Calculations on PdO<sub>2</sub> (space group P-3m1) with r2SCAN+D3(BJ) yield an electron effective mass of 0.74 m0.
With DFT (PBEsol), we obtain for MgCd<sub>2</sub>ZnTe<sub>4</sub> (space group R3m) an electron effective mass of 0.09 m0.